According to DFT (r2SCAN), interstitial F in MoSi2 (I4/mmm) (under 1 bar each of HF and H2, if no compound forms) (remark: not checked against measurements) has a log10 of the equilibrium concentration of dissolved F in atoms per host atom at 100 °C of -73.8, a log10 of the equilibrium concentration of dissolved F in atoms per host atom at 400 °C of -42.9 and a log10 of the equilibrium concentration of dissolved F in atoms per host atom at 800 °C of -28.5.

According to PBEsol on r2SCAN+rVV10 geometries, a shorted metal-ferroelectric-metal structure of Pca2_1 Hf0.5Zr0.5O2(001) with Ta-terminated TaN(111) as top and bottom electrodes (8 cation planes thick, ordered alloy, rock-salt TaN strained to fit the film, abrupt single-domain model, polarization counted from cubic fluorite, with 1 O removed for each outermost cation at its top interface, polarized away from the top interface) (remark: not checked against measurements; an electrode reconstructed in the reference capacitor; includes any change in the interface's reconstruction) has a reduction energy of the stoichiometric interface (relative to O2 at 0 K, uncorrected) of 4.74 eV per O removed.

According to RPBE, a Ta adatom on W(211) (remark: the same calculation in r2SCAN+rVV10 missed its lab check on metal adatoms) has an adsorption energy relative to the free atom (negative = bound) of -7.275 eV.

At the rev-vdW-DF2 level, Ti(C6H6)2 adsorbed on Si-terminated C54-TiSi2(111) precovered with 1.7 C6H6 per nm² (1.82 nm² cell) shows a net adsorbate charge (Bader partitioning of the electron density) of 0.30 e, a ΔWF on adsorption of -0.56 eV and a highest unscaled harmonic adsorbate frequency ω_max of 3132 cm-1.

According to DFT (r2SCAN), an O atom (bonded to 3 Ga at 1.88 to 1.98 Å) in a-In-Ga-O (cation ratio In:Ga = 1:5) (defect-free, quenched sample 7) (remark: such values missed their lab check; a learned potential made the glass) has an oxygen-17 quadrupolar coupling C_Q of 4.03 MHz and an EFG asymmetry parameter η of 0.60.

According to r2SCAN+rVV10, the band of the bend of OH bonded to two Al (mixed with the bend of CH bonded to two C and Ru; the highest in wavenumber of 3 such; one mode per cell) at the reacting site after the step Ru(chd)(CO)3 → Ru(chd)(CO)2* + CO (chd = 1,3-cyclohexadiene) on hydroxylated α-Al2O3(0001), with 15.3 bridging OH per nm² (1.4 nm² cell) (remark: such values missed their lab check in r2SCAN+rVV10; the product may have lower forms) has a harmonic frequency ω of 943 cm-1 and a harmonic frequency with H replaced by D of 722 cm-1.

At the optB86b-vdW on r2SCAN geometries level, nickel-site vanadium in Ni3Si (Pm-3m, #221) (rich limits set by the pure elements or spontaneous vacancies, ignoring other compounds) (remark: not checked against measurements) shows a solution energy of V under Ni-rich conditions, relative to bulk V of 0.60 eV and a solution energy of V under Si-rich conditions, relative to bulk V of -0.01 eV.

According to PBEsol with a finer k-mesh on r2SCAN+rVV10 geometries, a shorted metal-ferroelectric-metal structure of Pca2_1 HfO2(001) with O-terminated RuO2(100) as top and bottom electrodes (8 cation planes thick, rutile RuO2 strained to fit the film, abrupt single-domain model, polarization counted from cubic fluorite, polarized from bottom to top, with one O moved from the film's outermost layer into the electrode at the top interface, one per 79 Å², neutral cell) (remark: the same calculation in r2SCAN+rVV10 missed its lab check; an electrode reconstructed; an energy is sensitive to spin) has an energy to transfer that O atom into the electrode of 5.27 eV.